DFT results

(001)-oriented BaZrSe3 surface (Pnma)
functional: r²SCAN+rVV10
surface energy γ: 0.63 J m-2

(100)-oriented Al2SiO5 surface (Pbam)
functional: DFT (r2SCAN)
surface energy γ: 1.34 J m-2

(010)-oriented W2AlB2 surface (Cmmm)
functional: DFT (PBEsol)
surface energy γ: 2.45 J m-2

(110)-oriented Ni5ZrO4(BO3)2 surface (Pmc21)
functional: DFT (r2SCAN)
remark: may be polar
surface energy γ: 1.17 J m-2

Mo4Fe4GeSi3 (Pmn21), (101) surface, no spin
functional: DFT (PBEsol)
surface energy γ: 2.57 J m-2

(110)-oriented Ba5Bi2O2 surface (P4/mmm)
functional: r²SCAN+rVV10
surface energy γ: 0.63 J m-2

(100)-oriented Hg3Cd4Te6I2 surface (Cm)
functional: DFT (r2SCAN)
surface energy γ: 0.18 J m-2

Rb2KI2 (P4/nmm), (001) surface
functional: r²SCAN+rVV10
surface energy γ: 0.10 J m-2